Computed values

crystal & method & theoretical E_g^dir [eV] & observed \\
\hline
marshite (copper(I) iodide) & PBEsol+SOC & 0.999 & band gap 3.06 eV (sphalerite, 298 K) \\